DFT results

- F-terminated α-cristobalite SiO$_2$(101) (4.9 F/nm²), surface Si atom (bonded to 3 O and F, and to N of the adsorbate; 1.1 Å below the adsorbate-free surface's top heavy atom) beside intact adsorbed Hf(NEtMe)4, surface coverage 0.61 nm⁻²: HSE06 ΔSCF on r²SCAN+rVV10 geometries (remark: its lab check passed, but had no case like this) Si 2p3/2 BE (vs. E$_{vac}$ of the adsorbate-free surface, one-point calibration to experiment) 109.42 eV, silicon 2p3/2 core-electron binding energy shift (ΔCEBE) from the same level in the substrate -0.42 eV
- GaP (gallium monophosphide), Pd incorporated on the Ga sublattice, Δμ$_i$ = 0 for all elements, relative to the elemental phases: HSE06 hybrid DFT (remark: a hybrid suits this metal reservoir poorly; not checked against measurements) E$_f$(q = -3, E$_F$ = E$_{VBM}$) 6.46 eV
- gaseous Hf(NMe2)3(OAc)⁻, doublet, anion of: (acetato)tris(dimethylamido)hafnium: ωB97X-D3(BJ) (remark: the ion is at best metastable) center-to-ligand Hf-N separation 2.099 Å, minimum center–ligand bond length r(Hf–O) 2.089 Å, longest center-to-ligand Hf–O distance 2.102 Å, smallest nitrogen–hafnium–nitrogen angle 98 deg, largest angle subtended at Hf by two N atoms 111 deg, narrowest N–Hf–O angle 87 deg
- a shorted capacitor of monoclinic (P21/c) ZrO2 (001) between Ni(001) electrodes, 8 cation planes thick, clamped to the polar phase's lattice, twofold axis a along the polar phase's long axis, fcc Ni strained to fit the film, abrupt single-domain model: RPBE on r²SCAN+rVV10 geometries (remark: not checked against measurements) energy relative to the same capacitor with the film in the polar phase -118 meV per formula unit, part of the energy relative to the polar capacitor that comes from the two interfaces and the field -0.45 J/m2